Calculated properties

With r2SCAN meta-GGA, we obtain for hexagonal Ca$_{2}$NiCuAs$_{2}$ [P$\bar{6}$m2, no. 187] an elastic constant (C11) of 171 GPa, an elastic constant (C12) of 71.4 GPa, an elastic constant (C13) of 35.3 GPa, an elastic constant (C33) of 99.0 GPa and an elastic constant (C44) of 36.1 GPa.
With r2SCAN meta-GGA, we obtain for Gd2TcGa6 [Fm-3m, cubic] a states at the Fermi level per eV per atom of its element (Gd 5d) of 0.42, a states at the Fermi level per eV per atom of its element (Gd 4f) of 0.051, a states at the Fermi level per eV per atom of its element (Tc 4d) of 0.89, a states at the Fermi level per eV per atom of its element (Ga 4s) of 0.022 and a states at the Fermi level per eV per atom of its element (Ga 4p) of 0.17.
With r2SCAN meta-GGA, we obtain for cubic Fe$_{8}$RuS$_{8}$ [Fm$\bar{3}$m, no. 225] a log moment slope with log volume of 0.68 and a hydrostatic bulk modulus of 86.4 GPa.
Calculations on rhombohedral CsNa$_{2}$SbBr$_{6}$ [R3, no. 146] with r2SCAN+rVV10 yield an electron density of states mass of 16 m_e, an effective density of conduction states at 300 K of 1.6e+21 per cm³, a distance to the next conduction band of 0.05 eV, a hole mass of 10 m_e, a hole density of states mass of 15 m_e and an effective density of valence states at 300 K of 1.4e+21 per cm³.
With r2SCAN meta-GGA, we obtain for hexagonal MgGa$_{4}$Al [P6/mmm, no. 191] a states at the Fermi level per eV per atom of its element (Ga 4s) of 0.088, a states at the Fermi level per eV per atom of its element (Ga 4p) of 0.28 and a states at the Fermi level per eV per atom of its element (Al 3p) of 0.20.
With r2SCAN+rVV10, we obtain for the 155Gd Mössbauer spectrum of cubic Fr$_{2}$LiGdI$_{6}$ [Fm$\bar{3}$m, no. 225] an isomer shift against a source in SmPd3 (Gd) of 0.54 mm/s and a quadrupole coupling (Gd) of 0.00 mm/s.
With r2SCAN shifted to the HSE06 gap, we obtain for CsAgPbF6 [P312] an onset of direct absorption at 1 per μm of 3.30 eV, a calculated onset above band gap of 0.20 eV, an onset of direct absorption at 10 per μm of 6.40 eV, a direct absorption at 589 nm of 0.00 per μm and an efficiency of an ideal solar cell 0.5 μm thick by direct absorption of 2.3 %.
With r2SCAN meta-GGA, we obtain for Ba2Cu6As5 [I4/mmm] a volume of 20 Å³/atom.
With r2SCAN meta-GGA, we obtain for K3AsO3Se [P21/m] a field gradient Vzz (As) of 6.43 ×10²¹ V/m², a field gradient's asymmetry (As) of 0.05, a quadrupole coupling size (As) of 48.4 MHz, a highest NQR line (As) of 24.2 MHz, a field gradient Vzz (Se) of 41.1 ×10²¹ V/m² and a field gradient's asymmetry (Se) of 0.04.
Calculations on rhombohedral Sm$_{6}$RuO$_{12}$ [R$\bar{3}$, no. 148] with r2SCAN meta-GGA (remark: 4f levels left out) yield an energy above hull of 31 meV/atom, a density of 7.24 g/cm³ and a net moment without 4f moments of 2 μB per formula unit.
With r2SCAN meta-GGA, we obtain for cubic Ti$_{2}$MnFe [Fm$\bar{3}$m, no. 225] a magnetisation of 0.40 T and a spin polarisation at Fermi level of -46 %.
With r2SCAN meta-GGA, we obtain for tetragonal Ce$_{2}$SbO$_{2}$ [I4/mmm, no. 139] an interband ε2 (0.5 eV) of 8.7, an interband ε2 (0.75 eV) of 9.9, an interband ε2 (1 eV) of 7.0, an interband ε2 (1.25 eV) of 7.0, an interband ε2 (1.5 eV) of 8.8 and an interband ε2 (2 eV) of 7.3.
With r2SCAN meta-GGA, we obtain for Pt7Sn3 [C2/m] a mean interband ε2 from 800 to 2500 nm of 35.
Calculations on orthorhombic Cd$_{3}$(CO$_{3}$)(SeO$_{3}$)(OH)$_{2}$ [Pnma, no. 62] with r2SCAN+SOC yield a valence spin splitting of 0.00 meV, a valence spin splitting coefficient α of 0.00 eV Å, a conduction spin splitting of 0.00 meV and a conduction spin splitting coefficient α of 0.00 eV Å.
With r2SCAN meta-GGA, we obtain for orthorhombic Ca$_{4}$Pd$_{3}$Cu [Pmm2, no. 25] (remark: metallic, and in good metals electrons carry most of the heat) a bulk over shear modulus of 2.21, a longitudinal sound speed of 4.06 km/s, a transverse sound speed of 2.16 km/s, a mean sound speed of 2.41 km/s, a Debye temperature of 251 K and a minimum lattice thermal conductivity of 0.57 W/(m K).
With r2SCAN meta-GGA, we obtain for KNa3MoO5 [C2/m] a mean electron mass of 5.80 m_e.